Crystal & Symmetry & Case & Theory & N(E) within ~0.2 eV of E$_{F}$ [states/eV per atom] & Strain energy E$_{s}$ [meV atom⁻¹] & Axial stress under uniaxial loading (tensile positive) [GPa] \\
\hline
tetragonal LaB$_{2}$C$_{2}$ & No. 127 & +0.5% uniaxial strain along [110] & PBEsol & 0.195 & 0.332 & 2.076 \\